Simulation summary

HSE run on YPd3Al2 in P63/mmc, no. 194, cobalt substitutional on palladium (Co_Pd) (4-fold site), 1 of 24 replaced (remark: doubtful: it includes the strain energy of another functional's geometry) finished: substitution energy = 2.0 eV
SevenNet-l3i5 (machine-learned potential) run on bixbyite In2O3 in Ia-3, Rh substituting for In (site 1 of 2), 1 in 16 finished: substitution energy = 2.5 eV
r²SCAN run on Mn2Co3Ge in P-3m1, no. 164, gallium substitutional on germanium (Ga_Ge), 1 of 6 replaced finished: substitution energy = 0.2 eV
GGA-PBEsol run on SnGe11 in Pm, Al substituting for Ge (site 1 of 11), 1 in 44 finished: substitution energy = 0.2 eV
GGA-PBEsol run on K2TeS3 in P21/c, no. 14, niobium substitutional on tellurium (Nb_Te), 1 of 4 replaced finished: substitution energy = -2.4 eV
rVV10 run on sudovikovite (PtSe2), vanadium substitutional on platinum, 1 of 9 replaced finished: substitution energy = -0.2 eV
r²SCAN+D3(BJ) run on Ti3Se2 in I4/mmm, no. 139, phosphorus substitutional on selenium (P_Se), 1 of 10 replaced finished: substitution energy = 0.7 eV
r²SCAN+rVV10 run on Mg3Zn5Se4Te4 in Pm, no. 6, antimony substitutional on tellurium (Sb_Te) (site 3 of 4), 1 of 8 replaced (remark: doubtful: it includes the strain energy of another functional's geometry) finished: substitution energy = 1.9 eV
r²SCAN run on Ca3MgN in Pm-3m, no. 221, iron substitutional on magnesium (Fe_Mg), 1 of 8 replaced (remark: doubtful: the cells may be in different spin or electronic states, so their differences needn't come from the stated change) finished: substitution energy = 1.3 eV
r²SCAN run on Zr6C5 in C2/m, no. 12, germanium substitutional on carbon (Ge_C) (site 1 of 3), 1 of 15 replaced finished: substitution energy = 2.8 eV
BLYP run on RuRhPt2Al4 in P4mm, Au substituting for Ru, 1 in 4 (remark: doubtful: it includes the strain energy of another functional's geometry) finished: substitution energy = 1.5 eV
r²SCAN+rVV10 run on Mn2CoGe in F-43m, no. 216, rhenium substitutional on germanium (Re_Ge), 1 of 8 replaced (remark: doubtful) finished: substitution energy = 0.8 eV
PET-OMat-S (machine-learned potential) run on Pd2Au in I4/mmm, no. 139, zirconium substitutional on gold (Zr_Au), 1 of 9 replaced finished: substitution energy = -3.6 eV
GGA-PBEsol run on Hf6In5Sb in Cmmm, Zn substituting for In (site 2 of 3), 1 in 15 finished: substitution energy = 0.3 eV
r²SCAN+rVV10 run on L12 NbRu3 in Pm-3m, Zr substituting for Ru, 1 in 24 (remark: doubtful) finished: substitution energy = 0.2 eV
GGA-PBEsol run on Ti2AlN MAX phase, cobalt substitutional on aluminum (Co_Al), 1 of 8 replaced finished: substitution energy = 1.3 eV